Computed values

Ag2SrS2 in I4_1/amd; G0W0 for the filled bands (from r²SCAN, with r²SCAN's spin-orbit coupling); calculated fundamental band gap from G₀W₀: 3.18 eV; G₀W₀ quasiparticle bandwidth of the highest group of valence bands: 5.10 eV; calculated difference between the band gap and the upper valence bandwidth, Eg − Wv (G0W0): -1.93 eV